Computed values

Within r2SCAN on r2SCAN+rVV10 geometries, a surface Si atom (bonded to 3 Si, and to C of the adsorbate; 0.2 Å above the adsorbate-free surface's top heavy atom) beside reacted GaMe3 (split into C2H6Ga (on Si) and CH3 (on Si)) on bare Si(111), with adatoms and rest atoms (2×2) (at a coverage of 0.65/nm²) (remark: the real surface's full reconstruction is left out; other products may be lower) is found to have a ground-state Bader charge of Si of 0.78 e and a q_Bader(Si) with the core hole (hole charge included) of -0.34 e.